orthorhombic PdMn2Sc3Ge3(010) slab in Amm2, 5.6 Å film
functional: PBEsol
remark: not the ground state
specific surface energy: 2.05 J m⁻²

tetragonal Cu3Pt4W(100) slab in I4/mmm, 7.8 Å film
functional: PBEsol
specific surface energy: 2.39 J m⁻²